Computed values

Compound  Symmetry  Case  Method  Remark  Result
Ti2Mo4Si5  C2/c  As substituting for Si (next to 6 Mo, 3 Si and 1 Ti), 1 in 20  DFT-PBEsol  doubtful: it relaxed to a cell whose proportions differ from the given one's by over 8%  ΔE_sub 0.81 eV
SrLaRu2Ge2  P4mm, #99  -  MVS  -  DOS near EF (about ±0.4 eV) 0.613 states/eV per atom
NdRu2Ge2 (1 0 0)  I4/mmm, #139  8.4 Å film  DFT-PBEsol  -  DOS near EF (about ±0.2 eV) 0.925 states/eV per atom
B33 HfPt  Cmcm  neutral Pt-on-Hf antisite, 24-atom cell, Hf-rich  r²SCAN+SOC  doubtful: it includes the strain energy of another functional's geometry  E_form 4.49 eV
Zr2TiN (11-20)  P63/mmc, #194  7.9 Å film  DFT (r2SCAN)  -  surface energy per unit area 2.01 J/m^2
Nb2WAlC2  P63mc  Fe substituting for Al, 1 in 8  r²SCAN+rVV10  -  DOS near EF (about ±0.4 eV) 0.347 states/eV per atom; spin polarization around the Fermi energy -6.27 %; cell spin magnetic moment 2.919 μ_B; max. atomic spin moment ms 3.059 μ_B
YScCu2O4  P-3m1, #164  Ag at the Cu position, 1 in 8  DFT-PBEsol  -  ΔE_sub 0.50 eV
ZrTi2Sn2S10  P3m1, #156  neutral Zr-on-Ti antisite (site 2 of 2), 45-atom cell, from the pure elements  r²SCAN+rVV10  -  E_form -1.03 eV
MoCr4  I4/m, #87  -  PET-OMat-S (machine-learned potential)  -  enthalpy of formation 0.06 eV/atom
MgPSe3  R-3, #148  -  MVS  doubtful: differences from other cells or methods may come from unequal k-meshes, smearings or other settings  average electron effective mass 0.65 m_e
Ag3MnF7 (0 1 0)  Cm, #8  10.6 Å film  hybrid DFT (HSE06)  doubtful: this k-mesh is coarse for a metal  E_vac − E_VBM 6.97 eV
Ga2BP3  P3m1  neutral P vacancy (next to 1 B), 24-atom cell, from the pure elements  revTPSS  doubtful: it includes the strain energy of another functional's geometry  E_form 2.65 eV